Simulation summary

crystal, space group, case, functional, remark, result
anatase titanium dioxide, -, "Y_{Ti}–H_{i} pair, q = +1, S = 1/2, approximate Cs symmetry", r²SCAN on HSE06 geometries, "a lower, rearranged state exists", net unpaired spin on all hydrogen atoms combined 0.00 electrons; net unpaired spin on all oxygen atoms combined 1.05 electrons; net unpaired spin on all titanium atoms combined -0.05 electrons; net unpaired spin on all yttrium atoms combined 0.00 electrons
m-hafnium oxide, -, "Nb_{Hf}–H_{i} pair, spin-1/2 center with charge -1 and roughly C1 symmetry", r²SCAN on HSE06 geometries, -, net unpaired spin on all hydrogen atoms combined -0.01 electrons; net unpaired spin on all hafnium atoms combined 0.05 electrons; net unpaired spin on all niobium atoms combined 0.77 electrons; net unpaired spin on all oxygen atoms combined 0.19 electrons
cubic Y2O3, Ia-3, "interstitial H next to interstitial H, charge -1, spin 1/2, about C3 symmetry", DD-PBE0 on HSE06 geometries, this charge is never the stable one, net unpaired spin on all hydrogen atoms combined 0.63 electrons; net unpaired spin on all oxygen atoms combined 0.37 electrons; net unpaired spin on all yttrium atoms combined 0.00 electrons